DFT results

Task: estimate the r2SCAN result for rhombohedral dibarium nitride (11-20) (R-3m) (7.9 Å thin film) (remark: doubtful).
Answer: average DOS within approximately ±0.2 eV of the Fermi level 0.341 states/eV per atom

Experimentally, the (10-10) surface of SiO2 (P3121) has a surface energy of 1.03 J/m² (quartz, single crystal, (10-10) face, fracture surface energy).
Q: What does PBE give for the (10-10) surface plane of quartz (silica) (P3_121) (11.6 Å thin film)?
A: The surface energy is 2.36 J/m².

Q: What does RPBE give for the (111) surface of Ru (Fm-3m) (4.3 Å film) (remark: doubtful: it includes the strain energy of another functional's geometry)?
A: The surface energy is 2.06 J/m².

Q: What does HSE06@PBE give for tetragonal ClCsITl (P4mm)?
A: The computed band-gap energy is 3.23 eV.

Q: What does PET-OMat-S (machine-learned potential) give for TiVN2 (P4/mmm) (remark: without LO-TO splitting)?
A: The highest-frequency Γ mode without LO–TO splitting is 540 cm⁻¹.

Q: What does PBE give for As substituting for Se (site 1 of 4) in Ga2Se2S (P1) (25% As) (remark: doubtful)?
A: The total magnetic moment per cell is 0.089 Bohr magnetons and the maximum local spin moment is 0.015 Bohr magnetons.

Task: estimate the PBE result for K2TaNbO6 (P4/mmm).
Answer: unit cell dimension a 5.693 Å and unit-cell edge length c 4.025 Å

Task: estimate the LDA result for orthorhombic Co2Fe3MnNi10 (Pmm2) (near configuration) (remark: doubtful: it includes the strain energy of another functional's geometry).
Answer: pair binding energy (negative = bound) -0.057 eV